First-principles data

Task: estimate the DFT-HSE06 result for CsI2 (No. 12) (-1% isotropic strain within the (100) plane).
Answer: calculated band gap 2.28 eV

Q: What does DFT-PBEsol give for Ag2GeS3 (Cc) (+1% biaxial strain in the (010) plane, other dimensions held)?
A: The lowest Γ-point phonon frequency excluding acoustic modes (imaginary reported as negative) is 26.97 cm-1.

Task: estimate the PET-OMat-S (machine-learned potential) result for TlGeSbCl6 (P312).
Answer: atomic volume 33.4 Å³ per atom

Q: What does MACE-MPA-0 (machine-learned potential) give for PdGa2 (Fm-3m)?
A: The GH is 13.91 GPa, the Hill Young's modulus EH is 39.33 GPa, the C11 is 85.68 GPa, the C12 is 71.19 GPa, the C44 is 21.48 GPa and the isotropic Poisson ratio (VRH) is 0.414.

Q: What does DFT-r2SCAN give for Sn6STe5 (No. 164) (under 2 GPa)?
A: The lattice constant a is 4.381 Å, the lattice parameter c is 21.42 Å, the mass per unit volume is 6.447 g/cm3, the ⟨dNN⟩ is 3.080 Å, the shortest Te–X distance (X in the first shell) is 3.131 Å and the maximum first-shell bond length around tellurium is 3.135 Å.

Task: estimate the EAM (force field) result for Zr3AgAu5Al3 (No. 44).
Answer: GH 15.10 GPa, Hill Young's modulus EH 43.24 GPa, isotropic Poisson ratio (VRH) 0.431, vL (polycrystal) 3.477 km/s, transverse wave speed cT in a polycrystalline solid 1.209 km/s and θD^el 152.3 K

Task: estimate the vdW-DF3-opt2 result for BeHgS2 (P-4m2).
Answer: atomic volume 19.5 Å³ per atom

Task: estimate the DFT-r2SCAN result for Heusler Co2MnGa (+2% isotropic strain within the (111) plane).
Answer: electronic density of states near the Fermi level (within about 0.2 eV) 0.814 states/eV per atom, mean carrier speed at the Fermi energy 2.247 10⁵ m/s, spin polarisation near the Fermi level -5.68 %, maximum atom-resolved spin moment 3.093 Bohr magnetons, energy difference ΔE with respect to the unstrained lattice 12.45 meV atom⁻¹ and average in-plane stress (σxx + σyy)/2 (tensile > 0) 7.918 GPa
Measurements on unstrained Co2MnGa (L21, Fm-3m) find an ordered moment of 3 μB (for Mn).

Task: estimate the DFT-r2SCAN result for In2AlBSb4 (P-42m).
Answer: formation energy from the elements 0.04 eV/atom

Task: estimate the DFT-r2SCAN result for MgZn2Al3 (Cmmm) (on the lattice of MgZn2Ga3) (remark: without LO-TO splitting).
Answer: top zone-centre optical mode 317 cm-1

Task: estimate the N12-SX result for zinc-blende GaAs (F-43m) (+3.6% uniaxial strain along [111], other dimensions held).
Answer: calculated minimum vertical band gap 0.970 eV, energy difference ΔE with respect to the unstrained lattice 18.33 meV atom⁻¹ and uniaxial stress (+ tensile, − compressive) 6.112 GPa
Experimentally, unstrained GaAs (sphalerite, F-43m) has a band gap of 1.42 eV (298 K).

Q: What does DFT-PBEsol give for Ni3NCl2I (No. 6) (remark: without LO-TO splitting)?
A: The top zone-centre optical mode is 750 cm-1.

Task: estimate the SevenNet-l3i5+D3(BJ) (machine-learned potential) result for Na3LiTe2 (P-4m2).
Answer: atomic volume 28.6 Å³ per atom

Task: estimate the PBEsol+D3(BJ) result for SbN2SeS (No. 12).
Answer: formation energy from the elements -0.09 eV/atom

Task: estimate the r2SCAN+SOC result for Mo3Sb (No. 223).
Answer: atomic volume 16.5 Å³ per atom

Task: estimate the DFT-HSE06 result for Rb2Ca2PAs (No. 99).
Answer: calculated band gap 2.14 eV

Task: estimate the DFT-r2SCAN result for Sc3ZnAl2 (No. 123) (+1.5% isotropic strain within the (110) plane).
Answer: lattice constant a 3.328 Å, lattice parameter c 10.53 Å, mass per unit volume 3.620 g/cm3, ⟨dNN⟩ 2.902 Å, shortest Zn–X distance (X in the first shell) 2.865 Å and maximum first-shell bond length around zinc 2.905 Å

Task: estimate the HSEsol result for Sc6Sn2C (No. 225).
Answer: calculated band gap 0.00 eV

Task: estimate the r2SCAN+rVV10+SOC result for Mo2Zn2C (No. 194).
Answer: atomic volume 14.3 Å³ per atom

Task: estimate the PET-MAD-S 1.6 (machine-learned potential) result for Nb5Mo (No. 123).
Answer: formation energy from the elements -0.04 eV/atom

Task: estimate the PET-MAD-S 1.6 (machine-learned potential) result for TiMoSi (Ima2).
Answer: bulk modulus B0 168 GPa

Task: estimate the HISS result for InGa3P3Sb (R3m).
Answer: atomic volume 23.3 Å³ per atom

Q: What does DFT-r2SCAN give for Mg4NiTl (I422)?
A: The lowest Γ-point phonon frequency excluding acoustic modes (imaginary reported as negative) is 71.72 cm-1.

Task: estimate the DFT-PBEsol result for InTiF5 (No. 44).
Answer: transverse wave speed cT in a polycrystalline solid 1.387 km/s and θD^el 175.3 K